the entrance-channel complex of the gas-phase Mo(CH₂CHCH₂)₄ + AlH₃ → MoH(CH₂CHCH₂)₃ + AlH₂(CH₂CHCH₂) exchange reaction (total electron spin 0) was studied in ωB97X-D3(BJ), where its Mo-C distance (bond that the reaction breaks) equals 2.28 Å, its Mo-C Mayer bond order (bond that the reaction breaks) equals 1.77, its Al-H distance (bond that the reaction breaks) equals 1.59 Å, its Al-H Mayer bond order (bond that the reaction breaks) equals 0.95, its Mo-H distance (bond that the reaction forms) equals 4.62 Å and its Mo-H Mayer bond order (bond that the reaction forms) equals 0.00.

the transition state of the gas-phase ligand exchange MoHCp(CO)3 + AlCl3 → MoHCl(CO)3 + AlCpCl2 (elementary reaction 1 of 2 in the spin-singlet route) was studied in ωB97X-D3(BJ), where its Mo-C distance (bond that the reaction breaks) equals 2.37 Å, its Mo-C Mayer bond order (bond that the reaction breaks) equals 1.21, its Al-Cl distance (bond that the reaction breaks) equals 2.15 Å, its Al-Cl Mayer bond order (bond that the reaction breaks) equals 0.94, its Mo-Cl distance (bond that the reaction forms) equals 2.95 Å and its Mo-Cl Mayer bond order (bond that the reaction forms) equals 0.29.